DFT (PBE) run on KHg2 in Imma, (110) surface, 4.5 Å film (remark: doubtful) finished: DOS within ~0.2 eV of EF = 0.573 states/eV per atom